Computed values

trigonal Zr₂ScN₃ (10-10) surface (P-3m1, No. 164), slab thickness = 5.5 Å; r2SCAN meta-GGA; average nearest-neighbor distance 2.025 angstrom; slab thickness between the outermost nuclei 4.298 angstrom; shortest interatomic distance 1.960 angstrom
cubic GaZnScCa (110) surface (F-43m, No. 216), slab thickness = 4.9 Å; r2SCAN meta-GGA; average nearest-neighbor distance 2.785 angstrom; slab thickness between the outermost nuclei 3.646 angstrom; shortest interatomic distance 2.600 angstrom
tetragonal Ga₂Au₂Y (100) surface (P4/nmm, No. 129), slab thickness = 10.6 Å; r2SCAN meta-GGA; average nearest-neighbor distance 2.676 angstrom; slab thickness between the outermost nuclei 9.403 angstrom; shortest interatomic distance 2.472 angstrom
PdAu2Al6 (Immm), (001) surface, 12.6 Å film; r2SCAN meta-GGA; average nearest-neighbor distance 2.542 angstrom; slab thickness between the outermost nuclei 10.40 angstrom; shortest interatomic distance 2.503 angstrom
hexagonal Cu₄Ti₃Si₂ (10-10) surface (P-62m, No. 189), slab thickness = 20.9 Å; r2SCAN meta-GGA; average nearest-neighbor distance 2.399 angstrom; slab thickness between the outermost nuclei 19.67 angstrom; shortest interatomic distance 2.302 angstrom
tetragonal IrSr₂N₂ (001) surface (I4/mmm, No. 139), slab thickness = 12.4 Å; r2SCAN meta-GGA; average nearest-neighbor distance 2.177 angstrom; slab thickness between the outermost nuclei 9.955 angstrom; shortest interatomic distance 1.840 angstrom
hexagonal Al₃AgLa₃Ge₂ (10-10) surface (P-62m, No. 189), slab thickness = 6.3 Å; r2SCAN meta-GGA; average nearest-neighbor distance 2.811 angstrom; slab thickness between the outermost nuclei 5.296 angstrom; shortest interatomic distance 2.639 angstrom
orthorhombic YbLaSe₂S (Cmc2₁, No. 36); r2SCAN meta-GGA (remark: doubtful: two programs disagree under PBEsol); average nearest-neighbor distance 2.784 angstrom; length of lattice vector a 3.991 angstrom; b lattice parameter 12.91 angstrom; avg. distance from S to its 2 NNs 2.701 angstrom; avg. distance from Se to its 2 NNs 2.782 angstrom
V2Mo (I4/mmm), (110) surface, 8.5 Å film; r2SCAN meta-GGA; average nearest-neighbor distance 2.519 angstrom; slab thickness between the outermost nuclei 6.416 angstrom; shortest interatomic distance 2.492 angstrom
monoclinic Ti₂Se (100) surface (C2/m, No. 12), slab thickness = 13.7 Å; r2SCAN meta-GGA; average nearest-neighbor distance 2.599 angstrom; slab thickness between the outermost nuclei 11.48 angstrom; shortest interatomic distance 2.542 angstrom
cubic CuMn₄S₈ (001) surface (F-43m, No. 216), slab thickness = 9.2 Å; r2SCAN meta-GGA (remark: not the ground state); average nearest-neighbor distance 2.313 angstrom; slab thickness between the outermost nuclei 7.590 angstrom; shortest interatomic distance 2.263 angstrom
rhombohedral WB₂ (11-20) surface (R-3m, No. 166), slab thickness = 4.5 Å; r2SCAN meta-GGA; average nearest-neighbor distance 1.891 angstrom; slab thickness between the outermost nuclei 3.116 angstrom; shortest interatomic distance 1.654 angstrom
trigonal PdLiRbF₆ (11-20) surface (P312, No. 149), slab thickness = 10.5 Å; HSE06 hybrid DFT; average nearest-neighbor distance 1.952 angstrom; slab thickness between the outermost nuclei 9.962 angstrom; shortest interatomic distance 1.680 angstrom
CaMgPt2Al (I-4m2), (100) surface, 6.1 Å film; r2SCAN meta-GGA; average nearest-neighbor distance 2.609 angstrom; slab thickness between the outermost nuclei 4.310 angstrom; shortest interatomic distance 2.459 angstrom
Hf5C4N (I4/m), (001) surface, 6.9 Å film; r2SCAN meta-GGA; average nearest-neighbor distance 2.257 angstrom; slab thickness between the outermost nuclei 4.625 angstrom; shortest interatomic distance 2.205 angstrom
orthorhombic VTe₅ (Cmcm, No. 63), ultrathin sheet, 2-layer; r²SCAN+D3(BJ); average nearest-neighbor distance 2.772 angstrom; geometric thickness (center to center of the outermost atoms) 12.15 angstrom; average spacing between neighboring layers 7.178 angstrom
hexagonal Al₃CuTi₂ (10-10) surface (P6₃/mmc, No. 194), slab thickness = 8.9 Å; r2SCAN meta-GGA; average nearest-neighbor distance 2.587 angstrom; slab thickness between the outermost nuclei 7.732 angstrom; shortest interatomic distance 2.451 angstrom
tetragonal NbHf₄N₅ (001) surface (I4/m, No. 87), slab thickness = 9.0 Å; r2SCAN meta-GGA; average nearest-neighbor distance 2.207 angstrom; slab thickness between the outermost nuclei 7.261 angstrom; shortest interatomic distance 2.169 angstrom
AuGeP2 (I-42d), (110) surface, 7.8 Å film; r2SCAN meta-GGA; average nearest-neighbor distance 2.328 angstrom; slab thickness between the outermost nuclei 6.297 angstrom; shortest interatomic distance 2.274 angstrom
RhCo3 (P4/mmm), (110) surface, 5.4 Å film; DFT (PBEsol); average nearest-neighbor distance 2.415 angstrom; slab thickness between the outermost nuclei 3.757 angstrom; shortest interatomic distance 2.344 angstrom
alpha-cristobalite SiO₂ (101) surface, slab thickness = 4.1 Å; r2SCAN meta-GGA; average nearest-neighbor distance 1.625 angstrom; slab thickness between the outermost nuclei 2.340 angstrom; shortest interatomic distance 1.606 angstrom
cubic PdRhY₂ (110) surface (Fm-3m, No. 225), slab thickness = 4.8 Å; r2SCAN meta-GGA; average nearest-neighbor distance 2.741 angstrom; slab thickness between the outermost nuclei 2.551 angstrom; shortest interatomic distance 2.710 angstrom
monoclinic Ag₅F₃Br₂ (100) surface (C2/m, No. 12), slab thickness = 5.1 Å; DFT (PBEsol); average nearest-neighbor distance 2.483 angstrom; slab thickness between the outermost nuclei 3.317 angstrom; shortest interatomic distance 2.304 angstrom
Ba4Sr2Ca3 (C2/m), (010) surface, 9.3 Å film; r2SCAN meta-GGA; average nearest-neighbor distance 4.074 angstrom; slab thickness between the outermost nuclei 7.775 angstrom; shortest interatomic distance 4.003 angstrom